| Crystal | Case | Functional | Shortest O–H distance between the molecule and an inhibitor (O in the molecule, H in the inhibitor) [Å] | Vertical distance of the precursor's Mo above the undisturbed layer's highest heavy atom [Å] | net Bader charge on the adsorbed molecule [e] |
|---|---|---|---|---|---|
| bare Mo(110) slab | bis(acetylacetonato)dioxomolybdenum adsorbed on a full inhibitor layer of butanethiol (bound by BuSH → C4H9S* + ½ H2; 5.9 per nm²), lateral cell area: 1.54 nm² | r²SCAN+rVV10 | 2.29 | 2.8 | -0.27 |